Crystal	Space group	Theory	Result
MnSc2HfS6	R3	r2SCAN+SOC	orbital magnetic moment of manganese with spins along c 0.005 μB; Mn orbital moment for magnetization along the a axis 0.005 μB
Pd-Pt compound Pd₅Pt	C2/m	r2SCAN+SOC	Pt orbital moment for magnetization along [0.14 0 1] 0.251 μB; Pt orbital moment for magnetization along the b axis 0.232 μB
yttrium iron telluride (Y₆FeTe₂)	P6̄2m	r2SCAN+SOC	orbital magnetic moment of iron with spins along c 0.049 μB
Sc3MnGa3Ge2	P-62m	r2SCAN+SOC	orbital magnetic moment of manganese with spins along c 0.019 μB; Mn orbital moment for magnetization along the a axis 0.015 μB
Fe-Rh-Ir compound FeRhIr	P3m1	r2SCAN+SOC	orbital magnetic moment of rhodium with spins along c 0.024 μB; orbital magnetic moment of iridium with spins along c -0.007 μB; Fe orbital moment for magnetization along the a axis 0.075 μB; Rh orbital moment for magnetization along the a axis 0.018 μB; Ir orbital moment for magnetization along the a axis -0.007 μB
sodium barium chromium hydride (NaBaCrH₆)	F4̄3m	r2SCAN+SOC	orbital magnetic moment of chromium with spins along c -0.016 μB; Cr orbital moment for magnetization along the a axis -0.016 μB
strontium manganese fluoride (SrMnF₄)	Cmc2₁	r2SCAN+SOC	Mn orbital moment for magnetization along [1 −0.30 0] 0.002 μB; orbital magnetic moment of manganese with spins along c 0.002 μB
aluminum vanadium fluoride (Al₂VF₉)	P3̄m1	r2SCAN+SOC	V orbital moment for magnetization along the b axis -0.039 μB
manganese ruthenium gallium germanide (Mn₂Ru₄GaGe)	R3̄m	r2SCAN+SOC	orbital magnetic moment of manganese with spins along c 0.033 μB
zinc iron iridium oxide (ZnFeIrO₆)	P3̄1c	r2SCAN+SOC	orbital magnetic moment of iron with spins along [103] 0.005 μB; orbital magnetic moment of iridium with spins along [103] -0.017 μB; orbital magnetic moment of oxygen with spins along [103] 0.007 μB; orbital magnetic moment of iron with spins along [120] 0.002 μB; orbital magnetic moment of iridium with spins along [120] 0.017 μB; orbital magnetic moment of oxygen with spins along [120] 0.007 μB
Mn-Fe-Al compound MnFeAl₂	I4/mmm	r2SCAN+SOC	orbital magnetic moment of manganese with spins along c 0.019 μB; orbital magnetic moment of iron with spins along c 0.047 μB; Mn orbital moment for magnetization along the a axis 0.016 μB; Fe orbital moment for magnetization along the a axis 0.047 μB
Zr-Co-Ir-Al compound Zr₃CoIr₂Al₃	P6̄2m	r2SCAN+SOC	orbital magnetic moment of cobalt with spins along c 0.036 μB
CrTa2F12	P-1	r2SCAN+SOC	Cr orbital moment for magnetization along [1 0.07 −0.64] -0.011 μB
Zr-Mn-Fe compound Zr₆MnFe	Amm2	r2SCAN+SOC	orbital magnetic moment of manganese with spins along c -0.006 μB; orbital magnetic moment of iron with spins along c 0.041 μB; Mn orbital moment for magnetization along the b axis -0.003 μB; Fe orbital moment for magnetization along the b axis 0.032 μB
vanadium(III) chloride	P1̄	r2SCAN+SOC	V orbital moment for magnetization along [1 −0.11 −0.96] -0.036 μB; V orbital moment for magnetization along [0.65 1 0.28] -0.036 μB
scandium hafnium cobalt silicide (ScHfCoSi₂)	C2/m	r2SCAN+SOC	Hf orbital moment for magnetization along [1 0 0.19] -0.007 μB; Co orbital moment for magnetization along [1 0 0.19] 0.040 μB; Hf orbital moment for magnetization along the b axis -0.009 μB
Ti4TaMn5	P4/mmm	r2SCAN+SOC	orbital magnetic moment of tantalum with spins along c -0.019 μB
cesium manganese chloride (Cs₃MnCl₅)	I4/mcm	r2SCAN+SOC	orbital magnetic moment of manganese with spins along c 0.005 μB; Mn orbital moment for magnetization along the a axis 0.005 μB
BiMnCl6	C2	r2SCAN+SOC	Mn orbital moment for magnetization along the b axis -0.004 μB; Mn orbital moment for magnetization along [0.85 0 1] -0.003 μB
Fe-Ni-Pd compound FeNiPd₁₄	Amm2	r2SCAN+SOC	Fe orbital moment for magnetization along the b axis 0.064 μB; orbital magnetic moment of iron with spins along c 0.066 μB
Cd2Ru2O7	Fd-3m	r2SCAN+SOC	orbital magnetic moment of ruthenium with spins along c -0.008 μB; orbital magnetic moment of ruthenium with spins along [110] -0.007 μB
Cr-Co-Pt compound CrCo₅Pt₆	Immm	r2SCAN+SOC	Cr orbital moment for magnetization along the a axis 0.045 μB; orbital magnetic moment of chromium with spins along c 0.054 μB
Ti6CoRh	I4/mmm	r2SCAN+SOC	orbital magnetic moment of rhodium with spins along c 0.012 μB; Rh orbital moment for magnetization along the a axis 0.008 μB
V-Cr-Fe compound V₅Cr₄Fe	P4/mmm	r2SCAN+SOC	orbital magnetic moment of iron with spins along c 0.040 μB; Fe orbital moment for magnetization along the a axis 0.039 μB
chromium nickel germanide (CrNiGe)	P6̄2m	r2SCAN+SOC	orbital magnetic moment of chromium with spins along c -0.008 μB; Cr orbital moment for magnetization along [1 0.11 0] -0.009 μB; Ni orbital moment for magnetization along [1 0.11 0] 0.005 μB
Ca-Co-Ni compound CaCoNi	Imma	r2SCAN+SOC	Ni orbital moment for magnetization along the b axis 0.041 μB; Co orbital moment for magnetization along the b axis 0.092 μB
MnSb2F8	C2/m	r2SCAN+SOC	Mn orbital moment for magnetization along [1 0.79 0.37] 0.002 μB; Mn orbital moment for magnetization along [−0.13 0.39 1] 0.002 μB
Fe-Co-Pt compound FeCo₃Pt₄	Pmma	r2SCAN+SOC	orbital magnetic moment of iron with spins along c 0.073 μB; Fe orbital moment for magnetization along the a axis 0.078 μB
MnCo2ZnC	P4/mmm	r2SCAN+SOC	Zn orbital moment for magnetization along the a axis -0.002 μB; C orbital moment for magnetization along the a axis 0.001 μB
Sc2CrMn3	P63/mmc	r2SCAN+SOC	Sc orbital moment for magnetization along the a axis -0.002 μB; Cr orbital moment for magnetization along the a axis -0.016 μB; Mn orbital moment for magnetization along the a axis 0.007 μB; orbital magnetic moment of scandium with spins along [120] -0.002 μB; orbital magnetic moment of chromium with spins along [120] -0.015 μB; orbital magnetic moment of manganese with spins along [120] 0.010 μB
BaFe(BO₃)₂	P1̄	r2SCAN+SOC	Fe orbital moment for magnetization along [0.83 1 0.49] 0.002 μB; Fe orbital moment for magnetization along [−0.70 −0.52 1] 0.016 μB
manganese monogermanide	P6₃/mmc	r2SCAN+SOC	orbital magnetic moment of manganese with spins along c 0.010 μB; Mn orbital moment for magnetization along the a axis 0.016 μB